Simulation summary

Within rev-vdW-DF2//r2SCAN+rVV10, the reaction [C4H7O]* + Hf(NMe2)4 → NMe2* + [C4H7O]Hf(NMe2)3* (Hf(NMe2)4 = tetrakis(dimethylamido)hafnium) at a full inhibitor layer of butanal (bound by butanal → C4H7O* + ½ H2; 4.0 per nm²), less one molecule per cell, on bare (110) face of tungsten (1.48 nm² surface unit cell) (remark: not checked against measurements) is found to have a saddle-point energy relative to the isolated reactants of 0.70 eV, a reaction barrier from the adsorbed state of 1.63 eV and an adsorbed-product state energy with respect to the isolated reactants of -0.56 eV.
Within r2SCAN+rVV10, the reaction Mo(MeCp)(CO)2(NO) → Mo(MeCp)(CO)(NO)* + CO (Mo(MeCp)(CO)2(NO) = dicarbonyl(methylcyclopentadienyl)(nitrosyl)molybdenum) at a full inhibitor layer of acetic acid (bound by AcOH + NH2* → C2H3O2* + NH3; 4.3 per nm²), less one molecule per cell, on amorphous Si3N4 with 4.3 NH2 and 4.3 NH per nm² (1.16 nm² cell) (remark: not checked against measurements; its edge-sharing tetrahedra may be unusually reactive; one patch of a glass that a learned potential made; the slab has a lower form) is found to have a saddle-point energy relative to the isolated reactants of 0.98 eV, a reaction barrier from the adsorbed state of 1.84 eV, an increase in TS energy caused by the inhibitor, relative to the uninhibited surface, each at its best site of 0.58 eV, an adsorbed-product state energy with respect to the isolated reactants of 0.53 eV and a reaction energy including product desorption, relative to the separated reactants of 0.68 eV.
The reaction HfCp2Cl2 → Hf(C5H5)2Cl* + Cl* (HfCp2Cl2 = dichlorobis(cyclopentadienyl)hafnium) at a full inhibitor layer of (dimethylamino)trimethylsilane (bound by SiMe3(NMe2) → SiC5H14N* + ½ H2; 1.9 per nm²) on bare Ru(0001) (1.57 nm² cell) was studied in rev-vdW-DF2//r2SCAN+rVV10 (remark: not checked against measurements; an unconfirmed saddle; the inhibitors move aside, over an unknown barrier), where its saddle-point energy relative to the isolated reactants equals 0.26 eV, its reaction barrier from the adsorbed state equals 0.76 eV and its increase in TS energy caused by the inhibitor, relative to the uninhibited surface, each at its best site equals 1.98 eV.
Within ωB97M-V//r2SCAN+rVV10, the reaction [C4H7O2]* + Mo(CO)6 → [C4H7O2]Mo(CO)5* + CO at a full inhibitor layer of butanoic acid (bound by nPrCOOH + OH* → C4H7O2* + H2O; 4.5 per nm²), less one molecule per cell, on a-Al$_2$O$_3$ (7.2 OH/nm²) (1.11 nm² surface unit cell) (remark: not checked against measurements; an unconfirmed saddle; one patch of a glass that a learned potential made; the reference layer relaxed to a lower form; the slab has a lower form) is found to have a saddle-point energy relative to the isolated reactants of 0.62 eV and a reaction barrier from the adsorbed state of 1.60 eV.